Calculated properties

β-silicon nitride, O-vacancy pair (Oᵢ–Vac_Si), charge +3, spin 1/2, about C1 symmetry, nucleus: N with 2 N at 1.35 to 1.36 Å and 1 O at 1.37 Å, part of the defect and with the most spin by DD-PBE0 on HSE06 geometries → isotropic ¹⁴N hyperfine coupling a 63.1 MHz, axial ¹⁴N hyperfine coupling b (A∥ = a + 2b) 31.1 MHz, quadrupole coupling eQVzz/h of ¹⁴N -5.67 MHz, net spin on the atom (in its Voronoi cell) 0.467 electrons